Calculated properties

Compound & Space group & Case & Theory & Result \\
\hline
ordered SnS1.25Te0.75 & P3m1, trigonal & - & MGGAC & density of states N(E) averaged over approximately EF ± 0.4 eV 0.169 states/eV per atom \\
GaAl5N5Sb & P3m1 & +2.25% biaxial strain in the (0001) plane, other dimensions held & HSE06 & density of states N(E) averaged over approximately EF ± 0.4 eV 0.071 states/eV per atom \\
PbSnPd6Mg4 & C2/m, monoclinic & - & HSE06 & density of states N(E) averaged over approximately EF ± 0.4 eV 0.294 states/eV per atom \\
Au3Pd4Cr & I4/mmm, tetragonal & spins alternating (001) planes & r2SCAN & density of states N(E) averaged over approximately EF ± 0.4 eV 0.721 states/eV per atom; maximum site-projected spin moment 3.488 μ_B \\
ordered Ta0.5Nb0.5 & P4/mmm, tetragonal & - & PBEsol & density of states N(E) averaged over approximately EF ± 0.4 eV 1.385 states/eV per atom; energy difference ΔE with respect to the Fd-3m ordered configuration -1.901 meV atom⁻¹ \\
Cr3Ba6O14 & P3, trigonal & on the lattice of Ba6Mo3O14 & r2SCAN & density of states N(E) averaged over approximately EF ± 0.4 eV 0.384 states/eV per atom; spin polarization around the Fermi energy 89.33 %; maximum site-projected spin moment 1.531 μ_B \\
WNbZr2S8 & Imm2, orthorhombic & - & HSE06+D3(BJ) & density of states N(E) averaged over approximately EF ± 0.4 eV 0.158 states/eV per atom \\
RhNi3Y2B4C2 & C222, orthorhombic & - & PBEsol & density of states N(E) averaged over approximately EF ± 0.4 eV 0.286 states/eV per atom \\